[r2SCAN+U] NaSr3CoO6 in R-3c: average partial charge on sodium by Bader partitioning = 0.85 e, average partial charge on strontium by Bader partitioning = 1.59 e, average partial charge on cobalt by Bader partitioning = 1.73 e, average partial charge on oxygen by Bader partitioning = -1.22 e
[r2SCAN] AuInGeS3 in Cmcm: electric field gradient V_zz at In = 9.40 ×10²¹ V/m², η_Q(In) = 0.06, unsigned quadrupole coupling constant (QCC) of In = 175 MHz, max. NQR freq. (In) = 29.2 MHz, electric field gradient V_zz at Ge = 10.6 ×10²¹ V/m², η_Q(Ge) = 0.45
[r2SCAN+rVV10] Ba8CuAu3 in R-3m: intraband plasma frequency = 1.95 eV, rms electron group velocity at E_F = 2.89 ×10⁵ m/s, ρλ = 40.9 ×10⁻¹⁶ Ω m², ω_p,min = 1.85 eV, maximum plasma frequency = 2.00 eV, resistivity × MFP along the best axis = 38.8 ×10⁻¹⁶ Ω m²
[r2SCAN shifted to the HSE06 gap] trilithium heptaphosphide in P212121: refractive index along the a axis at 589 nm = 2.93, b-axis refractive index at 589 nm = 2.93, n (E ∥ c, λ = 589 nm) = 2.95
[r2SCAN] Ba2LaAu6 in P6/mmm: Ba 5p PDOS per atom integrated over occupied states = 6.0, barium 5p band centre (filled states only, Fermi level at zero) = -13.81 eV, La 5d PDOS per atom integrated over occupied states = 2.1, lanthanum 5d band centre (filled states only, Fermi level at zero) = -2.83 eV, La 4f PDOS per atom integrated over occupied states = 0.2, lanthanum 4f band centre (filled states only, Fermi level at zero) = -2.32 eV
[r2SCAN+rVV10 shifted to the HSE06 gap] TlScIn2Br6 in R-3: n_∞ = 2.14, electronic part of the relative permittivity (ε_el) = 4.58, refractive index at 589 nm = 2.26, Δn (long-wavelength limit) = 0.020, birefringence at 589 nm = 0.019, Abbe coefficient = 12
[r2SCAN] Sc4Rh3Au in P4/mmm: atomic volume = 17.3 A^3/atom
[r2SCAN] ErNiGe2 in Cmcm: shear modulus = 41.8 GPa, Young's modulus E = 112 GPa, Poisson's ratio σ = 0.34, D_calc = 8.96 g/cc, B = 112 GPa, elastic anisotropy (universal index) = 0.71